Calculated properties

CrNbTaBa3O9 in P3m1 by OFR2 -> DOS near E_F (about ±0.4 eV) 0.141 states/eV per atom, spin polarisation in the vicinity of the Fermi level -79.92 %, maximum local spin moment 2.449 Bohr magnetons
Zn2Ga3Al6 in R-3m by r2SCAN+SOC -> DOS near E_F (about ±0.4 eV) 0.338 states/eV per atom
AlPdMg3 in Pmmn by HISS+SOC -> DOS near E_F (about ±0.4 eV) 0.304 states/eV per atom
Ru2CuZn9 in P4/mmm, neutral Cu-on-Zn antisite (site 3 of 4), 48-atom cell by r²SCAN -> DOS near E_F (about ±0.4 eV) 0.386 states/eV per atom